Task: estimate the r²SCAN+rVV10 result for the LuS (100) [Fm-3m]/YScO3 (100) [Pnma] interface.
Answer: d_min (film–substrate) 2.13 Å and interface dipole -0.174 eV

Q: What does r²SCAN+rVV10 give for the TiN (100) [Fm-3m]/MgWO4 (010) [P2/c] interface?
A: The d_min (film–substrate) is 2.16 Å and the interface dipole is -0.551 eV.

Q: What does r²SCAN+rVV10 give for the Zn (0001) [P6_3/mmc]/KNdS2 (10-14) [R-3m] interface?
A: The d_min (film–substrate) is 2.40 Å and the interface dipole is 1.16 eV.

Task: estimate the r²SCAN+rVV10 result for the Sr (0001) [P6_3/mmc]/Ba4As2O (001) [I4/mmm] interface.
Answer: d_min (film–substrate) 3.12 Å and interface dipole 0.940 eV

Task: estimate the r²SCAN+rVV10 result for the Au (110) [Fm-3m]/Ba3W2O9 (01-12) [R-3c] interface.
Answer: d_min (film–substrate) 2.22 Å and interface dipole 0.837 eV

Q: What does r²SCAN+rVV10 give for the Zr (10-10) [P6_3/mmc]/LaBO3 (101) [Pnma] interface?
A: The d_min (film–substrate) is 2.35 Å and the interface dipole is 2.08 eV.

Task: estimate the r²SCAN+rVV10 result for the Au (110) [Fm-3m]/ZnSb (001) [Pbca] interface, coincidence cell 4.
Answer: d_min (film–substrate) 2.52 Å and interface dipole 0.517 eV

Q: What does r²SCAN+rVV10 give for the PrCd (111) [Pm-3m]/MoS2 (0001) [P6_3/mmc] interface?
A: The d_min (film–substrate) is 2.91 Å and the interface dipole is -2.16 eV.

Q: What does r²SCAN+rVV10 give for the Ag (110) [Fm-3m]/Li2Se (110) [Fm-3m] interface, coincidence cell 4?
A: The d_min (film–substrate) is 2.70 Å and the interface dipole is 0.634 eV.

Q: What does r²SCAN+rVV10 give for Pm-3m Ti3InN(100) on I4/mmm Bi2O2Te(103)?
A: The d_min (film–substrate) is 1.83 Å and the interface dipole is -0.612 eV.

Q: What does r²SCAN+rVV10 give for R-3m Sb(0001) on I-42m Cu2ZnSiTe4(110)?
A: The d_min (film–substrate) is 2.51 Å and the interface dipole is -0.418 eV.

Q: What does r²SCAN+rVV10 give for the W5Si3 (100) [I4/mcm]/AlF3 (01-12) [R-3c] interface?
A: The d_min (film–substrate) is 2.02 Å and the interface dipole is -1.42 eV.

Q: What does r²SCAN+rVV10 give for the V2AlC (0001) [P6_3/mmc]/LaYO3 (110) [Pnma] interface?
A: The d_min (film–substrate) is 2.01 Å and the interface dipole is 3.78 eV.

Task: estimate the r²SCAN+rVV10 result for Fm-3m Pt(100) on I-42m Cu2HgGeS4(001).
Answer: d_min (film–substrate) 2.26 Å and interface dipole 1.13 eV

Task: estimate the r²SCAN+rVV10 result for the Al (110) [Fm-3m]/CaIn2P2 (0001) [P6_3/mmc] interface, coincidence cell 2.
Answer: d_min (film–substrate) 2.71 Å and interface dipole -0.227 eV

Task: estimate the r²SCAN+rVV10 result for the NbN (10-12) [P-6m2]/CaO (100) [Fm-3m] interface.
Answer: d_min (film–substrate) 1.96 Å and interface dipole 2.03 eV

Q: What does r²SCAN+rVV10 give for the RbSmO2 (0001) [R-3m]/BP (111)B [F-43m] interface, coincidence cell 2?
A: The d_min (film–substrate) is 3.51 Å.

Task: estimate the r²SCAN+rVV10 result for the TaRu (101) [P4/mmm]/LaAlO3 (11-20) [R-3c] interface.
Answer: d_min (film–substrate) 1.97 Å and interface dipole 1.26 eV

Q: What does r²SCAN+rVV10 give for Fm-3m Rb2Se(111) on R-3c Al6Ge5(10-11)?
A: The d_min (film–substrate) is 2.45 Å and the interface dipole is -3.35 eV.

Task: estimate the r²SCAN+rVV10 result for the PdSe (001) [P4_2/mbc]/Si (100) [Fd-3m] interface, coincidence cell 2.
Answer: d_min (film–substrate) 2.29 Å and interface dipole 0.597 eV

Task: estimate the r²SCAN+rVV10 result for the YGe (010) [Cmcm]/Cu2MgSiSe4 (010) [Pmn2_1] interface.
Answer: d_min (film–substrate) 2.39 Å and interface dipole -1.95 eV

Q: What does r²SCAN+rVV10 give for the MgSiN2 (010) [Pna2_1]/SiO2 (10-10) [P3_221] interface?
A: The d_min (film–substrate) is 1.68 Å.

Q: What does r²SCAN+rVV10 give for the Si (111) [Fd-3m]/BaTe2 (112) [I4/mcm] interface?
A: The d_min (film–substrate) is 2.60 Å.

Task: estimate the r²SCAN+rVV10 result for the YbHg (100) [Pm-3m]/KLaO2 (10-14) [R-3m] interface.
Answer: d_min (film–substrate) 2.29 Å and interface dipole 3.26 eV

Q: What does r²SCAN+rVV10 give for Fm-3m YB12(100) on Pnma La2TiO5(001)?
A: The d_min (film–substrate) is 1.35 Å and the interface dipole is 2.99 eV.

Q: What does r²SCAN+rVV10 give for Fm-3m Co(100) on R-3m NaYS2(10-14)?
A: The d_min (film–substrate) is 2.44 Å and the interface dipole is 1.10 eV.

Q: What does r²SCAN+rVV10 give for the ScAs (100) [Fm-3m]/CaCO3 (10-14) [R-3c] interface?
A: The d_min (film–substrate) is 2.19 Å and the interface dipole is 1.09 eV.

Q: What does r²SCAN+rVV10 give for C2/m NbSb2(20-1) on Pnma YAlO3(001)?
A: The d_min (film–substrate) is 2.15 Å and the interface dipole is 1.16 eV.

Task: estimate the r²SCAN+rVV10 result for the NiSb (0001) [P6_3/mmc]/ScVO4 (101) [I4_1/amd] interface.
Answer: d_min (film–substrate) 1.87 Å and interface dipole 0.929 eV

Q: What does r²SCAN+rVV10 give for the CrSb (10-10) [P6_3/mmc]/MoS2 (0001) [P6_3/mmc] interface?
A: The d_min (film–substrate) is 3.12 Å and the interface dipole is -0.0686 eV.

Q: What does r²SCAN+rVV10 give for the V3B4 (001) [Immm]/AlInP2 (100) [P-4m2] [zincblende (110)] interface?
A: The d_min (film–substrate) is 2.15 Å and the interface dipole is -0.559 eV.

Task: estimate the r²SCAN+rVV10 result for R32 Ni3S2(01-12) on F-43m AlAs(110).
Answer: d_min (film–substrate) 2.34 Å and interface dipole 0.151 eV